- Sc3Se2S2 (C2/m, #12): r²SCAN 450 nm reflectance 28 %, 550 nm reflectance 20 %, 633 nm reflectance 16 %, 650 nm reflectance 15 %
- AlWHf2 (P4/mmm, #123): r²SCAN 450 nm reflectance 51 %, 550 nm reflectance 49 %, 633 nm reflectance 49 %, 650 nm reflectance 49 %